Calculated properties

Calculations on a (001) film of PtPd3Ag2 (about 8 Å thick (on the ordered crystal's own axes), with Cu for the outermost Ag) with DFT (r2SCAN) yield a density of states within about 0.2 eV of the Fermi energy of 1.125 states/eV per atom.
Calculations on a (101)-oriented surface of SrSc2In3 in P4/mmm, no. 123 (d_slab = 13.8 Å) with DFT-LDA yield a density of states within about 0.2 eV of the Fermi energy of 0.810 states/eV per atom.